First-principles data

HSE06 predicts that MgNiO2 [R-3m] (temperature: 300) has a relative weight of the four-phonon channel in the scattering of phonons that carry heat, from HSE06-based Boltzmann transport at 300 K of 6.1 % and a phonon MFP at 50% of cumulative κ_L at 300 K from the HSE06 Boltzmann transport equation of 44.4 nm. HSE06 gives Ni2Ge3O8 [C2/m] (temperature: 300) a relative weight of the four-phonon channel in the scattering of phonons that carry heat, from HSE06-based Boltzmann transport at 300 K of 3.3 % and a phonon MFP at 50% of cumulative κ_L at 300 K from the HSE06 Boltzmann transport equation of 98.3 nm. HSE06 predicts that CuPd3O4 [Pmna] (temperature: 300) has a relative weight of the four-phonon channel in the scattering of phonons that carry heat, from HSE06-based Boltzmann transport at 300 K of 7.0 %, a phonon MFP at 50% of cumulative κ_L at 300 K from the HSE06 Boltzmann transport equation of 209.1 nm and a κ_L enhancement of the isotopically pure crystal over natural abundance at 300 K in HSE06 of 9.3 %. HSE06 predicts that nickel monoxide [Fm-3m] (temperature: 300, grain: 20) has a relative weight of the four-phonon channel in the scattering of phonons that carry heat, from HSE06-based Boltzmann transport at 300 K of 10.1 % and a phonon MFP at 50% of cumulative κ_L at 300 K from the HSE06 Boltzmann transport equation of 165.4 nm. HSE06 predicts that V2O3F [Pmma] (temperature: 300) has a relative weight of the four-phonon channel in the scattering of phonons that carry heat, from HSE06-based Boltzmann transport at 300 K of 5.0 % and a phonon MFP at 50% of cumulative κ_L at 300 K from the HSE06 Boltzmann transport equation of 29.4 nm. HSE06 predicts that LiVO2 [C2/m] (temperature: 300) has a relative weight of the four-phonon channel in the scattering of phonons that carry heat, from HSE06-based Boltzmann transport at 300 K of 14.1 % and a phonon MFP at 50% of cumulative κ_L at 300 K from the HSE06 Boltzmann transport equation of 11.8 nm. HSE06 predicts that CeHfSbO6 [P312] (temperature: 300) has a relative weight of the four-phonon channel in the scattering of phonons that carry heat, from HSE06-based Boltzmann transport at 300 K of 4.2 % and a phonon MFP at 50% of cumulative κ_L at 300 K from the HSE06 Boltzmann transport equation of 39.3 nm. HSE06 gives vanadium(II) oxide [Pmmn] (temperature: 300) a relative weight of the four-phonon channel in the scattering of phonons that carry heat, from HSE06-based Boltzmann transport at 300 K of 6.0 % and a phonon MFP at 50% of cumulative κ_L at 300 K from the HSE06 Boltzmann transport equation of 64.8 nm. HSE06 predicts that Mg3VO4 [Pm-3m] (temperature: 300) has a relative weight of the four-phonon channel in the scattering of phonons that carry heat, from HSE06-based Boltzmann transport at 300 K of 7.7 %, a phonon MFP at 50% of cumulative κ_L at 300 K from the HSE06 Boltzmann transport equation of 96.1 nm and a κ_L enhancement of the isotopically pure crystal over natural abundance at 300 K in HSE06 of 4.5 %. HSE06 gives FeSn2SbO8 [Cmmm] (temperature: 300) a relative weight of the four-phonon channel in the scattering of phonons that carry heat, from HSE06-based Boltzmann transport at 300 K of 3.2 % and a phonon MFP at 50% of cumulative κ_L at 300 K from the HSE06 Boltzmann transport equation of 76.1 nm. HSE06 predicts that PtVO4 [C2/m] (temperature: 300) has a relative weight of the four-phonon channel in the scattering of phonons that carry heat, from HSE06-based Boltzmann transport at 300 K of 3.3 % and a phonon MFP at 50% of cumulative κ_L at 300 K from the HSE06 Boltzmann transport equation of 151.6 nm. HSE06 gives Ge2VO6 [P4_2/mnm] (temperature: 300) a relative weight of the four-phonon channel in the scattering of phonons that carry heat, from HSE06-based Boltzmann transport at 300 K of 3.1 %, a phonon MFP at 50% of cumulative κ_L at 300 K from the HSE06 Boltzmann transport equation of 65.4 nm and a κ_L enhancement of the isotopically pure crystal over natural abundance at 300 K in HSE06 of 3.1 %. HSE06 gives GaV2O4F [C2/m] (temperature: 300) a relative weight of the four-phonon channel in the scattering of phonons that carry heat, from HSE06-based Boltzmann transport at 300 K of 3.6 % and a phonon MFP at 50% of cumulative κ_L at 300 K from the HSE06 Boltzmann transport equation of 44.8 nm. HSE06 gives SrFe2O4 [P2_1] (temperature: 300) a relative weight of the four-phonon channel in the scattering of phonons that carry heat, from HSE06-based Boltzmann transport at 300 K of 11.6 % and a phonon MFP at 50% of cumulative κ_L at 300 K from the HSE06 Boltzmann transport equation of 27.6 nm. HSE06 gives CsNiO2 [C2/m] (temperature: 300) a relative weight of the four-phonon channel in the scattering of phonons that carry heat, from HSE06-based Boltzmann transport at 300 K of 23.1 % and a phonon MFP at 50% of cumulative κ_L at 300 K from the HSE06 Boltzmann transport equation of 5.8 nm. HSE06 predicts that Be3CoS4 [I-42m] (temperature: 300) has a relative weight of the four-phonon channel in the scattering of phonons that carry heat, from HSE06-based Boltzmann transport at 300 K of 4.6 % and a phonon MFP at 50% of cumulative κ_L at 300 K from the HSE06 Boltzmann transport equation of 206.3 nm. HSE06 gives CuPtO2 [Pmna] (temperature: 300) a relative weight of the four-phonon channel in the scattering of phonons that carry heat, from HSE06-based Boltzmann transport at 300 K of 10.9 %, a phonon MFP at 50% of cumulative κ_L at 300 K from the HSE06 Boltzmann transport equation of 237.6 nm and a κ_L enhancement of the isotopically pure crystal over natural abundance at 300 K in HSE06 of 2.6 %. HSE06 predicts that UV(BO3)2 [R-3] (temperature: 300, grain: 50) has a relative weight of the four-phonon channel in the scattering of phonons that carry heat, from HSE06-based Boltzmann transport at 300 K of 5.5 %, a phonon MFP at 50% of cumulative κ_L at 300 K from the HSE06 Boltzmann transport equation of 80.4 nm and a κ_L/κ_L,bulk for a grain size of 50 nm (HSE06, 300 K) of 47 %. HSE06 gives NiGeO3 [R-3] (temperature: 300) a relative weight of the four-phonon channel in the scattering of phonons that carry heat, from HSE06-based Boltzmann transport at 300 K of 3.1 %, a phonon MFP at 50% of cumulative κ_L at 300 K from the HSE06 Boltzmann transport equation of 65.6 nm and a κ_L enhancement of the isotopically pure crystal over natural abundance at 300 K in HSE06 of 2.2 %. HSE06+D3 predicts that MoAs2Te2 [P3m1] (temperature: 300) has a relative weight of the four-phonon channel in the scattering of phonons that carry heat, from HSE06-based Boltzmann transport at 300 K of 7.7 % and a phonon MFP at 50% of cumulative κ_L at 300 K from the HSE06 Boltzmann transport equation of 34.3 nm. HSE06 predicts that CuPdO2 [I4_122] (temperature: 300) has a relative weight of the four-phonon channel in the scattering of phonons that carry heat, from HSE06-based Boltzmann transport at 300 K of 8.0 %, a phonon MFP at 50% of cumulative κ_L at 300 K from the HSE06 Boltzmann transport equation of 231.3 nm and a κ_L enhancement of the isotopically pure crystal over natural abundance at 300 K in HSE06 of 6.8 %. HSE06 predicts that rhombohedral copper(I) ferrite (temperature: 300) has a relative weight of the four-phonon channel in the scattering of phonons that carry heat, from HSE06-based Boltzmann transport at 300 K of 9.5 % and a phonon MFP at 50% of cumulative κ_L at 300 K from the HSE06 Boltzmann transport equation of 119.7 nm. HSE06 gives NbV3O8 [Cm] (temperature: 300) a relative weight of the four-phonon channel in the scattering of phonons that carry heat, from HSE06-based Boltzmann transport at 300 K of 6.9 % and a phonon MFP at 50% of cumulative κ_L at 300 K from the HSE06 Boltzmann transport equation of 34.8 nm. HSE06 predicts that VB2O4 [C2/c] (temperature: 300, grain: 20) has a relative weight of the four-phonon channel in the scattering of phonons that carry heat, from HSE06-based Boltzmann transport at 300 K of 2.3 % and a phonon MFP at 50% of cumulative κ_L at 300 K from the HSE06 Boltzmann transport equation of 77.4 nm. HSE06 predicts that LaCu2O4 [C2/m] (temperature: 300) has a relative weight of the four-phonon channel in the scattering of phonons that carry heat, from HSE06-based Boltzmann transport at 300 K of 5.5 % and a phonon MFP at 50% of cumulative κ_L at 300 K from the HSE06 Boltzmann transport equation of 18.9 nm. HSE06+D3 predicts that V2BrClF4 [P2/m] (temperature: 300) has a relative weight of the four-phonon channel in the scattering of phonons that carry heat, from HSE06-based Boltzmann transport at 300 K of 11.3 % and a phonon MFP at 50% of cumulative κ_L at 300 K from the HSE06 Boltzmann transport equation of 14.4 nm. HSE06 predicts that Be3CoSe4 [P-43m] (temperature: 300) has a relative weight of the four-phonon channel in the scattering of phonons that carry heat, from HSE06-based Boltzmann transport at 300 K of 6.1 % and a phonon MFP at 50% of cumulative κ_L at 300 K from the HSE06 Boltzmann transport equation of 160.3 nm. HSE06 predicts that Y2Cu2O5 [Pmmn] (temperature: 300) has a relative weight of the four-phonon channel in the scattering of phonons that carry heat, from HSE06-based Boltzmann transport at 300 K of 6.3 % and a phonon MFP at 50% of cumulative κ_L at 300 K from the HSE06 Boltzmann transport equation of 42.0 nm. HSE06 gives molybdenum(III) fluoride [P6_322] (temperature: 300) a relative weight of the four-phonon channel in the scattering of phonons that carry heat, from HSE06-based Boltzmann transport at 300 K of 9.7 % and a phonon MFP at 50% of cumulative κ_L at 300 K from the HSE06 Boltzmann transport equation of 43.5 nm. HSE06 gives iron(IV) fluoride [C2/c] (temperature: 300) a relative weight of the four-phonon channel in the scattering of phonons that carry heat, from HSE06-based Boltzmann transport at 300 K of 36.8 % and a phonon MFP at 50% of cumulative κ_L at 300 K from the HSE06 Boltzmann transport equation of 3.1 nm. HSE06 gives MoBO3 [R-3c] (temperature: 300) a relative weight of the four-phonon channel in the scattering of phonons that carry heat, from HSE06-based Boltzmann transport at 300 K of 2.9 % and a phonon MFP at 50% of cumulative κ_L at 300 K from the HSE06 Boltzmann transport equation of 90.3 nm. HSE06+D3 predicts that Sr2CoO2I2 [I4/mmm] (temperature: 300) has a relative weight of the four-phonon channel in the scattering of phonons that carry heat, from HSE06-based Boltzmann transport at 300 K of 12.8 % and a phonon MFP at 50% of cumulative κ_L at 300 K from the HSE06 Boltzmann transport equation of 13.4 nm.